Simulation summary

Crystal; Symmetry; Case; Method; Remark; Result
MoZnN2; P6_3mc, #186; (10-10) biaxial strain, ε∥ = +3%, ε⊥ = 0; r²SCAN+rVV10; -; computed energy gap 0.00 eV
HgSnS2; P3m1, #156; uniaxially strained by +0.5% along [11-20]; r2SCAN; "doubtful: it relaxed to a cell whose proportions differ from the given one's by over 8%; without LO-TO splitting"; highest Γ-point phonon frequency 348 cm^-1